DFT results

| Formula | Case | Functional | m_loc (solute) [Bohr magnetons] | Defect-induced change in total magnetic moment [Bohr magnetons] |
|---|---|---|---|---|
| face-centered cubic Co | substitutional Ir dopant (Ir_Co) | DFT (PBEsol) | 0.5 | -1.1 |
| Ni | substitutional In dopant (In_Ni) | RPBE | -0.1 | -2.2 |
| bcc Fe | substitutional Be dopant (Be_Fe) | DFT (PBEsol) | 0.0 | -3.0 |